Simulation summary

Sc4Mg9N3 (R-3m); r2SCAN meta-GGA; G-modulus: 40 GPa; Young's modulus of elasticity: 98 GPa
Ta5B12 (R-3m); r2SCAN meta-GGA; G-modulus: 250 GPa; Young's modulus of elasticity: 583 GPa
tetragonal CuAu<sub>2</sub>TaTe<sub>4</sub> (P4<sub>2</sub>/n, No. 86); r2SCAN meta-GGA; G-modulus: 6 GPa; Young's modulus of elasticity: 17 GPa
orthorhombic zinc germanium dinitride (ZnGeN<sub>2</sub>) (Pna2<sub>1</sub>, No. 33); r2SCAN meta-GGA; G-modulus: 103 GPa; Young's modulus of elasticity: 260 GPa
Na2TiMoO6 (R3); r2SCAN+U; G-modulus: 28 GPa; Young's modulus of elasticity: 78 GPa
trigonal nickel tantalate (NiTa<sub>2</sub>O<sub>6</sub>) (P321, No. 150); r2SCAN+U; G-modulus: 97 GPa; Young's modulus of elasticity: 251 GPa
L12 Cu3Ag (Pm-3m); r2SCAN meta-GGA; G-modulus: 47 GPa; Young's modulus of elasticity: 128 GPa
tetragonal ordered Cd<sub>0.5</sub>Zn<sub>0.5</sub>Br<sub>2</sub> (I4<sub>1</sub>cd, No. 110); r2SCAN meta-GGA; G-modulus: 4 GPa; Young's modulus of elasticity: 11 GPa